Relaxed structures from a DFT study of the aqueous cleavage of the Si-N bond of Si(NH2)2-NH in the ring Si(NH2)2NH(SiH2NH)3 (a cluster model of silicon nitride) by F⁻; 3 further explicit waters

They can include metastable forms and fragments. Learned potentials proposed many of the starting structures.

The reactants' complex (1 F, 20 H, 6 N, 3 O and 4 Si atoms, charge -1, singlet), relaxed in B3LYP-D4 in a continuum of water:
34
pbc="F F F"
N 1.777 -0.754 0.086
Si 0.853 0.549 0.762
N 1.94 1.897 0.794
N 0.214 0.035 2.287
Si 0.362 -1.503 3.051
N -0.361 -2.727 2.068
Si -1.875 -2.601 1.234
N -1.9 -1.557 -0.142
Si -2.013 0.173 -0.151
N -0.492 0.986 -0.211
F 0.234 1.758 -2.964
O -2.143 2.535 -3.612
O 2.441 2.754 -1.916
O 1.219 -0.693 -2.761
H 2.786 -0.75 0.24
H 1.425 -1.701 0.229
H 1.544 2.777 1.127
H 2.834 1.75 1.265
H -0.318 0.732 2.81
H -0.311 -1.352 4.368
H 1.766 -1.929 3.277
H 0.161 -3.596 1.948
H -2.872 -2.04 2.178
H -2.241 -3.971 0.805
H -1.509 -1.961 -0.997
H -2.763 0.517 1.079
H -2.772 0.625 -1.344
H -0.262 1.379 -1.135
H -2.73 2.072 -2.995
H -1.226 2.23 -3.357
H 2.335 2.455 -0.981
H 1.618 2.419 -2.356
H 1.447 -0.72 -1.801
H 0.83 0.209 -2.885

The products' complex (1 F, 20 H, 6 N, 3 O and 4 Si atoms, charge -1, singlet), relaxed in B3LYP-D4 in a continuum of water:
34
pbc="F F F"
N -0.342 0.053 -3.009
Si 1.173 -0.259 -1.566
N 2.054 -1.051 -2.845
N 1.233 1.491 -1.387
Si 2.104 2.392 -0.215
N 1.633 2.063 1.425
Si -0.006 1.856 1.921
N -0.572 0.239 1.768
Si -1.61 -0.695 2.753
N -3.149 -0.952 1.982
F 2.524 -0.434 -0.487
O 0.106 -1.094 -0.68
O 0.876 -3.097 0.753
O -2.483 -1.395 -0.85
H -1.153 0.498 -2.573
H -0.669 -0.844 -3.373
H 1.805 -0.954 -3.824
H -2.755 -1.278 0.088
H 3.059 -1.163 -2.74
H 3.577 2.212 -0.253
H 1.811 3.817 -0.539
H 2.347 1.632 2.013
H -0.772 2.799 1.06
H -0.198 2.253 3.339
H -0.319 -0.211 0.858
H -1.092 -2.072 2.975
H -1.706 -0.001 4.066
H -3.701 -1.746 2.311
H 0.591 -2.287 0.195
H 0.339 -3.048 1.557
H -3.765 -0.142 1.886
H 0.616 2.055 -1.966
H -1.479 -1.263 -0.829
H -0.08 0.627 -3.816

An intermediate (1 F, 20 H, 6 N, 3 O and 4 Si atoms, charge -1, singlet), relaxed in B3LYP-D4 in a continuum of water:
34
pbc="F F F"
N 1.884 -0.771 -0.603
Si 0.158 -0.632 -0.956
N 0.071 -2.15 -1.934
N -0.322 0.565 -2.13
Si -0.391 2.267 -1.894
N -1.578 2.885 -0.791
Si -1.721 2.72 0.923
N -2.23 1.196 1.559
Si -1.394 -0.315 1.706
N -0.971 -1.148 0.266
F 0.267 0.973 0.233
O 2.121 -2.25 1.692
O 1 -4.15 -0.233
O 2.269 1.559 1.893
H 2.411 -1.333 -1.272
H 2.381 0.105 -0.456
H -0.875 -2.402 -2.226
H 0.637 -2.133 -2.785
H -0.603 0.215 -3.043
H -0.773 2.841 -3.218
H 0.937 2.831 -1.544
H -2.412 3.258 -1.246
H -2.798 3.674 1.312
H -0.462 3.145 1.576
H -3.234 1.131 1.729
H -2.356 -1.211 2.415
H -0.229 -0.145 2.613
H -1.384 -2.07 0.141
H 1.411 -1.958 2.282
H 2.035 -1.655 0.88
H 0.662 -3.452 -0.872
H 1.375 -3.627 0.503
H 2.594 0.694 2.185
H 1.516 1.343 1.295

An intermediate (1 F, 20 H, 6 N, 3 O and 4 Si atoms, charge -1, singlet), relaxed in B3LYP-D4 in a continuum of water:
34
pbc="F F F"
N -1.031 -0.63 -2.336
Si -1.348 0.473 -1.044
N -2.944 0.743 -0.362
N -0.053 1.289 -0.198
Si 1.356 2.013 -0.832
N 2.371 0.883 -1.676
Si 2.535 -0.826 -1.5
N 1.758 -1.399 -0.073
Si 0.271 -2.212 0.118
N -1.128 -1.103 0.27
F -1.524 1.768 -2.171
O -0.498 0.103 2.729
O 2.082 -0.002 2.522
O -2.472 1.828 2.262
H -1.143 -0.319 -3.296
H -1.092 -1.639 -2.265
H -3.482 -0.06 -0.044
H -3.552 1.341 -0.921
H 2.414 -0.483 3.293
H 2.077 2.612 0.327
H 1.076 3.116 -1.788
H 3.065 1.313 -2.292
H 1.967 -1.597 -2.634
H 3.994 -1.125 -1.457
H 2.08 -0.964 0.807
H 0.298 -3.005 1.37
H 0 -3.094 -1.035
H -1.991 -1.66 0.281
H -0.754 -0.484 3.455
H -2.69 1.549 1.338
H 0.058 1.011 0.777
H -1.047 -0.675 1.232
H 1.062 0.031 2.642
H -1.72 1.204 2.5
